Simulation summary

Calculations on ZrCu2Si2 (I4/mmm, No. 139) with DFT (PBEsol) yield an average volume per atom of 14.0 A^3/atom. Calculations on TaSnSe2 (P-6m2, No. 187) with hybrid DFT (HSE06) yield a theoretical bandgap energy of 0.00 eV. With MACE-MPA-0 (machine-learned potential), we obtain for the point defect Sb_Sn in chalcopyrite cadmium tin arsenide (I-42d, No. 122) (1 in 8) a substitution energy of 0.58 eV. Calculations on SrCaNi4Sn2 (P-6m2, No. 187) with TASK yield a DOS near EF (about ±0.4 eV) of 0.589 states/eV per atom.